Q: What does PBEsol give for CdSnSi2O6 (space group C2/c) (-2.4% equibiaxial strain in (001))?
A: The electron band mass is 0.68 mₑ.

Q: What does PBEsol give for MgZnGaAl3O8 (space group R3m) (+1.6% equibiaxial strain in (0001))?
A: The electron band mass is 0.32 mₑ.

Task: estimate the PBE result for ScSi2NbO8 (space group I-4m2) (+3.6% biaxial strain in the (001) plane, other dimensions held) (remark: doubtful).
Answer: electron band mass 2.32 mₑ

Q: What does GLLB-SC give for LiNbO3-type LiTaO3 (+2.4% equibiaxial strain in (0001)) (remark: doubtful)?
A: The electron band mass is 1.27 mₑ.